Compound; Space group; System; Functional; Remark; Result; measured
IrAl3 intermetallic; P63/mmc, no. 194; Sb-on-Ir substitution, 5.56% Sb; DFT-PBEsol; -; "cell length a 4.275 Å; c-axis lattice parameter 7.827 Å; average distance from the dopant site to its 11 nearest neighbors 2.912 Å; volume change per atom 1.536 %"; -
NiGaAlO4; Imma; -; DFT-r2SCAN; not the ground state; "cell length a 5.695 Å; length of lattice vector b 5.792 Å; c-axis lattice parameter 8.174 Å"; -
orthorhombic CZSiS; -; Ge-on-Zn substitution, 1 in 4; DFT-HSE06; -; "cell length a 7.594 Å; length of lattice vector b 6.415 Å; c-axis lattice parameter 6.130 Å; average distance from the dopant site to its 4 nearest neighbors 2.567 Å; volume change per atom 1.854 %"; -
InAlO3 (indium aluminum oxide); R3c, no. 161; Mg-on-Al substitution, 1 in 8; DFT-r2SCAN; -; "cell length a 5.159 Å; c-axis lattice parameter 13.50 Å; average distance from the dopant site to its 6 nearest neighbors 2.061 Å; volume change per atom 1.967 %"; -
Sc3InC; R-3m; Ge substituting for In, 1 in 7; DFT-r2SCAN; -; "cell length a 6.402 Å; c-axis lattice parameter 7.842 Å; average distance from the dopant site to its 12 nearest neighbors 3.182 Å; volume change per atom -1.027 %"; -
Ta2Se; P4/nmm; Re substituting for Ta (14-fold site), 1 in 16; r2SCAN+D3(BJ); -; "cell length a 3.352 Å; c-axis lattice parameter 9.929 Å; average distance from the dopant site to its 14 nearest neighbors 2.987 Å; volume change per atom -0.491 %"; -
Sr3Ga2As4 (strontium gallium arsenide); C2/c, no. 15; La-on-Sr substitution (6-fold site), 1 in 12; DFT-r2SCAN; -; "cell length a 13.51 Å; length of lattice vector b 10.55 Å; c-axis lattice parameter 6.835 Å; average distance from the dopant site to its 6 nearest neighbors 3.084 Å; volume change per atom -0.077 %"; -
NbVO5 (niobium vanadium oxide); P4/nmm, no. 129; -; DFT-r2SCAN; -; "cell length a 6.772 Å; c-axis lattice parameter 4.088 Å"; -
D1a WNi4; -; -; DFT-r2SCAN; -; "cell length a 5.684 Å; c-axis lattice parameter 3.515 Å"; a = 5.73, c = 3.553 Å (tetragonal b.c., ordered, X-ray diffraction)
YTaN2 (yttrium tantalum nitride); R-3m, no. 166; -; DFT-r2SCAN; -; "cell length a 3.234 Å; c-axis lattice parameter 16.10 Å"; -
stannite-type CZGS; -; Cl-on-S substitution, 5% Cl; DFT-r2SCAN; -; "cell length a 5.306 Å; c-axis lattice parameter 10.68 Å; average distance from the dopant site to its 4 nearest neighbors 2.533 Å; volume change per atom 1.433 %"; -
Mn3Fe2Co2 intermetallic; R-3m, no. 166; -; DFT-PBEsol; -; "cell length a 2.421 Å; c-axis lattice parameter 41.63 Å; crystallographic density Dx 9.299 g/cc; ⟨dNN⟩ 2.412 Å; shortest interatomic distance d_min 2.405 Å"; -
inverse Heusler Mn2CoGe; F-43m; Cu substituting for Co, 1 in 8; DFT-PBEsol; doubtful; "cell length a 5.663 Å; average distance from the dopant site to its 8 nearest neighbors 2.465 Å; volume change per atom 0.819 %"; -
Cu2ZnAl2 intermetallic; Pmmn, no. 59; -; DFT-r2SCAN; -; "cell length a 4.076 Å; length of lattice vector b 4.084 Å; c-axis lattice parameter 8.645 Å; crystallographic density Dx 5.688 g/cc; ⟨dNN⟩ 2.471 Å; average distance between Al and its 10 nearest neighbours 2.681 Å"; -
L21-TiNi2Al; -; -; DFT-r2SCAN; -; "cell length a 5.846 Å; crystallographic density Dx 6.390 g/cc; ⟨dNN⟩ 2.532 Å; average distance between Ni and its 8 nearest neighbours 2.532 Å"; a = 5.87 Å (Cu2AlMn type (L21)), density = 6.38 g/cm³ (DO3)
YAgS2 (yttrium silver sulfide); P-421m, no. 113; -; DFT-r2SCAN; -; "cell length a 6.541 Å; c-axis lattice parameter 4.092 Å; crystallographic density Dx 4.949 g/cc; ⟨dNN⟩ 2.635 Å; average distance between S and its 5 nearest neighbours 2.697 Å"; -
KAg3ZrSe4; P-43m; -; DFT-r2SCAN; -; "cell length a 6.487 Å; crystallographic density Dx 4.682 g/cc; ⟨dNN⟩ 2.660 Å; average distance between Se and its 5 nearest neighbours 2.761 Å"; -
In2Ga2P3As; Fmm2, no. 42; -; DFT-r2SCAN; -; "cell length a 8.065 Å; length of lattice vector b 8.095 Å; c-axis lattice parameter 11.53 Å"; -
ZnPS3; R-3; -; r2SCAN+D3(BJ); -; "cell length a 5.937 Å; c-axis lattice parameter 19.22 Å"; -
NiGa4Al intermetallic; I4/mcm, no. 140; Zn-on-Ga substitution, 1 in 16; DFT-r2SCAN; -; "cell length a 6.212 Å; c-axis lattice parameter 9.632 Å; average distance from the dopant site to its 9 nearest neighbors 2.689 Å; volume change per atom -0.441 %"; -
TiMo5PtAl intermetallic; Pmm2, no. 25; -; DFT-r2SCAN; -; "cell length a 4.962 Å; length of lattice vector b 4.998 Å; c-axis lattice parameter 4.965 Å"; -
NaAgC2N2; R-3m, no. 166; -; DFT-r2SCAN; -; "cell length a 3.620 Å; c-axis lattice parameter 27.31 Å"; -
TaW3S7Te; P1, no. 1; Cl-on-S substitution (site 3 of 7), 1 in 14; r2SCAN+D3(BJ); -; "cell length a 3.250 Å; length of lattice vector b 5.610 Å; c-axis lattice parameter 13.03 Å; average distance from the dopant site to its 3 nearest neighbors 2.496 Å; volume change per atom 0.051 %"; -
Heusler TiCu2Al; -; Ni-on-Cu substitution, 1 in 16; DFT-r2SCAN; -; "cell length a 5.971 Å; average distance from the dopant site to its 8 nearest neighbors 2.560 Å; volume change per atom -0.455 %"; -